First-principles data

1. hexagonal lanthanum sesquioxide in P-3m1, no. 164, nitrogen–nitrogen defect pair (NO–NO), charge +2, spin 1, on the O site with 6 La at a mean 2.73 Å and the O site with 4 La at a mean 2.39 Å, about Cs symmetry, nucleus: La with 6 O at 2.31 to 2.86 Å and 1 N at 2.70 Å, 2.7 Å from the atom with the most spin, mean of 2 alike: r2SCAN on HSE06 geometries (remark: the isotropic part lacks core polarization) ¹³⁹La isotropic hyperfine coupling constant 37.3 MHz, axial component T of the ¹³⁹La A-tensor (A∥ = a_iso + 2T) 7.10 MHz
2. HfO2 in Pca21, La on Hf's site next to Mg on Hf's site, charge 0, spin 1/2, about C1 symmetry, nucleus: La with 8 O at 2.19 to 2.99 Å, part of the defect, 4.04 Å from the atom with the most spin: PBEsol on HSE06 geometries (remark: the electron may be partly the host's own; the isotropic part lacks core polarization) ¹³⁹La isotropic hyperfine coupling constant -1.81 MHz, axial component T of the ¹³⁹La A-tensor (A∥ = a_iso + 2T) 2.62 MHz